Simulation summary

Task: estimate the rev-vdW-DF2 result for SnGeIn2Te5 (R3m).
Answer: atomic volume 30.7 Å³ per atom

Task: estimate the GGA-PBEsol result for In4NPSb2 (No. 160) (at 1 GPa).
Answer: atomic volume 26.5 Å³ per atom

Task: estimate the DFT-LDA result for InN2Y (No. 123) (at 3 GPa).
Answer: incompressibility 191 GPa

Q: What does GGA-PBE give for MoO6Re (No. 191) (+2% biaxial strain in the (10-10) plane) (remark: doubtful)?
A: The average DOS within approximately ±0.4 eV of the Fermi level is 0.237 states/eV per atom.

Task: estimate the GGA-PBE result for Pd5Hg (P3m1) (+1% biaxial strain in the (11-20) plane).
Answer: atomic volume 16.4 Å³ per atom

Task: estimate the GGA-PBEsol result for ordered LiTa0.5Nb0.5O3 (No. 148) (-4.5% biaxial strain in the (0001) plane).
Answer: strain component in the direction normal to (0001) 3.373 %

Task: estimate the GGA-PBE result for O3TiV (No. 148) (+2% biaxial strain in the (0001) plane) (remark: not the ground state).
Answer: atomic volume 10.5 Å³ per atom

Task: estimate the PET-OMAD-S (machine-learned potential) result for ordered Sn0.5Ge0.5Sc2Te4 (No. 21) (+1% biaxial strain in the (001) plane).
Answer: atomic volume 29.3 Å³ per atom